Computed values

With r2SCAN meta-GGA, we obtain for W at the Σ = 5 (210)[001] symmetric tilt grain boundary in bcc Mo (areal solute density 1.13 atoms/nm²) (remark: this method missed its lab check; the solute's site lies off the boundary plane) an energy change on moving the solute from its most stable bulk Mo site to the most stable segregation site (negative if bound) of -0.01 eV.